DFT results

Ru2AuGa4 (space group I4/mmm) by hybrid DFT (HSE06) -> computed Eg 0.00 eV
PbSiS2Se2 (space group C2) by WC -> computed Eg 0.46 eV
Se2Te (space group C2/m), biaxially strained by -4.5% in the (100) plane, cell otherwise fixed by LMBJ -> computed Eg 0.92 eV
lanthanum bismuth telluride (La3Bi2Te) (space group Immm) by hybrid DFT (HSE06) -> computed Eg 0.00 eV